First-principles data

Q: What does r²SCAN+rVV10 give for the reaction La-O-H* + Sn(NMe2)4 → La-O-Sn(NMe2)3* + HNMe2 (next cycle's ligand exchange; following O-H* + LaCp3 → O-La(C5H5)2* + CpH and then O-La(C5H5)2* + H2O → O-La(C5H5)(OH)* + CpH and then O-La(C5H5)(OH)* + H2O → O-La(OH)2* + CpH; the grafted La is bonded to two O and two OH of the surface) on hydroxylated α-cristobalite SiO₂(101) (single silanols, 4.9 OH/nm²) (periodic cell with a 1.63 nm² cross section) (remark: the reference surface relaxed to a lower form; the starting fragment isn't quite the equation's)?
A: The top of the slab's occupied states referenced to vacuum after the step once any gaseous product has left is -5.06 eV, the vacuum-referenced LUMO level of the slab after the step and desorption of any gaseous product is -1.67 eV and the Δμz per cell (z outward, surface after the step minus surface before, any gaseous product removed) is 0.57 e Å.